[r2SCAN with spin–orbit coupling] BiScSe₃ in R3m, #160 (remark: The undoped crystal's own electrons and holes change the coefficient by 10 μV/K or more up to 10¹⁸ per cm³ at 600 K and up to 10¹⁹ at 900 K, and the second set's often at heavier doping and lower temperature too. Those values hang on the gap, and on giving electrons and holes the same relaxation time. r2SCAN usually makes a gap too narrow. HSE06 gives these bands a gap of 0.65 eV): undoped conductivity over relaxation time (300 K) = 4.3e-05 ×10¹⁸ per Ω m s, undoped conductivity over relaxation time (600 K) = 0.018 ×10¹⁸ per Ω m s, undoped conductivity over relaxation time (900 K) = 0.18 ×10¹⁸ per Ω m s